Computed values

According to DD-RSH-CAM, GaBNP in P3m1 has a calculated max. energy gap near EF of 1.481 eV and a calculated HOMO-LUMO energy gap ΔEHL of 1.481 eV.
According to MACE-MPA-0 (machine-learned potential), the (110) facet of cobalt pyrovanadate in C2/m (9.8 Å thick layer) has a γ_surf of 0.34 J m⁻².
At the hybrid DFT (HSE06) level, a palladium dopant on a rhodium site (Pd_Rh) in RhCr in P4/mmm (site fraction 1/16) shows a substitution energy E_sub of 0.48 eV.
At the PET-OMAD-S (machine-learned potential) level, the (100) facet of ruthenium monoboride in I4₁md (8.5 Å thick layer) shows a γ_surf of 3.48 J m⁻².
According to AM05, Ba2TaRuO6 in Fm-3m has a mean density of states in a window of roughly ±0.4 eV centred on EF of 0.387 states/eV per atom, a near-EF spin polarization of -38.50 % and a highest spin magnetic moment among all atomic sites of 0.755 μ_B.
According to r2SCAN+SOC, a zirconium dopant on a titanium site (Zr_Ti) (site 2 of 4) in Al₆CuTi₇ in P2/m (site fraction 1/14) (remark: doubtful: it includes the strain energy of another functional's geometry) has a substitution energy E_sub of 0.13 eV.
According to GW (G0W0@r2SCAN), AuInTe2 in Pccm has a calculated smallest direct gap of 1.709 eV.
According to DFT (r2SCAN), an arsenic dopant on a sulfur site (As_S) in CuBSSe in I2₁2₁2₁ (site fraction 1/8) has a M_tot per cell of 1 μ_B and a highest spin magnetic moment among all atomic sites of 0.145 μ_B.
At the r2SCAN+SOC level, a neutral missing carbon atom (V_C) (site 2 of 4) in Zr₅Hf₂C₇ in R3̄m (42-atom host supercell) shows a mean density of states in a window of roughly ±0.4 eV centred on EF of 0.146 states/eV per atom.
According to DFT-PBEsol, the (110) facet of ZnAgTe₂ in I4̄2d (6.6 Å thick layer) has a mean density of states in a window of roughly ±0.2 eV centred on EF of 1.061 states/eV per atom.
At the DFT (r2SCAN) level, the (112̄0) facet of AlAuSr₂ in R3m (4.5 Å thick layer) (remark: doubtful) shows a mean density of states in a window of roughly ±0.2 eV centred on EF of 0.915 states/eV per atom.
At the hybrid DFT (HSE06) level, the (010) surface of CdZn3S3Se in Cm (3.9 Å film) shows an electron affinity (EA) of 3.04 eV.
At the GLLB-SC level, HgMg₄SeTe₄ in I4̄ shows a calculated Eg of 3.12 eV.
According to hybrid DFT (HSE06), a (110) film of Ca4Al2N (about 8 Å thick (on the ordered crystal's own axes), with Ba for the outermost Ca) has a WF of 2.23 eV.
According to DFT-PBEsol, Zr₂N₂O in Immm (+3% biaxial strain in the (100) plane, indexed on the ordered cell) has a calculated max. energy gap near EF of 1.784 eV and a calculated HOMO-LUMO energy gap ΔEHL of 1.784 eV.
According to rev-vdW-DF2, a cadmium dopant on a gold site (Cd_Au) in AuPd₂ in I4/mmm (site fraction 1/9) (remark: doubtful: it includes the strain energy of another functional's geometry) has a substitution energy E_sub of -0.88 eV.
According to r2SCAN+D3(BJ), a sheet of Pd₂PtTe₃Se₃ in R3 (3-layer-thick film) (remark: doubtful) has a WF of 4.54 eV.
According to hybrid DFT (HSE06), GaIr₂Ni₄Fe₅ in P1 (remark: doubtful: it includes the strain energy of another functional's geometry) has a ΔE_mix vs. C2/m Fe₅Ni₆Ga and C2/m Fe₅Ir₆Ga of -38.97 meV atom⁻¹.
According to DFT-PBEsol, InLaMgSr in F4̄3m has a mean density of states in a window of roughly ±0.2 eV centred on EF of 0.699 states/eV per atom, an avg. Fermi velocity vF of 3.026 10⁵ m/s, an isotropic shear modulus μ (Hill approximation) of 21.28 GPa, a Young's modulus (Voigt–Reuss–Hill average) of 53.28 GPa, a C11 of 49.93 GPa and a C12 of 28.68 GPa.
At the N12 level, a neutral missing tantalum atom (V_Ta) (site 2 of 7) in W₃Ta₁₃ in Amm2 (in the tantalum-rich limit, using a cell of 32 atoms) (remark: doubtful: it includes the strain energy of another functional's geometry) shows a defect formation energy of 3.54 eV.
At the DFT-PBEsol level, Cr₂Cu₂Ba₂TeS₅ in Pm shows a magnetic moment per atom of 0.50 Bohr magnetons per atom.
According to GAM, SrMoF6 in R-3 (remark: doubtful: it includes the strain energy of another functional's geometry) has a ΔHf of -3.00 eV/atom.
According to PET-OMAD-S+D3(BJ) (machine-learned potential), TiHf₄SSe₉ in Cm has a bulk modulus B0 of 45 GPa.
According to DFT-PBEsol, Bi₂Ca₃Sr₂O₂ in P4̄m2 (remark: doubtful) has an εs of 41.5.
At the TM level, an oxygen dopant on a nitrogen site (O_N) (site 1 of 7) in Ti₄Hf₃N₇ in R3m (O doping level: 14.3%) shows a mean density of states in a window of roughly ±0.4 eV centred on EF of 0.411 states/eV per atom.
According to r2SCAN+rVV10, the (001) facet of PdPb₂Cl₆ in P2₁/c (8.1 Å thick layer) has an electron affinity (EA) of 4.86 eV.
According to PBEsol+D3, a sulfur dopant on a selenium site (S_Se) in AlCuSeTe in I2₁2₁2₁ (site fraction 1/8) (remark: doubtful: it includes the strain energy of another functional's geometry) has a substitution energy E_sub of -0.46 eV.
According to r2SCAN+rVV10, a lithium dopant on a copper site (Li_Cu) in CuPdYLa in F4̄3m (site fraction 1/8) has a substitution energy E_sub of 0.38 eV.
According to r2SCAN+SOC, Ga₄YLaCa₂Si₄ in C2/m has a mean density of states in a window of roughly ±0.4 eV centred on EF of 0.336 states/eV per atom.
According to PET-OMat-S (machine-learned potential), Al₃NiTa₂ in P6₃/mmc has an isotropic shear modulus μ (Hill approximation) of 117.2 GPa, a Young's modulus (Voigt–Reuss–Hill average) of 285.4 GPa, a C11 of 317.2 GPa, a C12 of 74.21 GPa, a C13 of 99.27 GPa and a C33 of 338.4 GPa.
At the DFT (LDA) level, a sheet of InSbTe₃ in P2/m (1 monolayer) (remark: doubtful: the k-mesh, or the interpolation on it, may be too coarse) shows a mean density of states in a window of roughly ±0.2 eV centred on EF of 0.490 states/eV per atom.
At the DFT-PBEsol level, a germanium dopant on an aluminum site (Ge_Al) (next to 6 Al, 4 Ni and 4 Ru) in Al₃NiRhRu in P4mm (site fraction 1/12) shows a mean density of states in a window of roughly ±0.4 eV centred on EF of 0.316 states/eV per atom.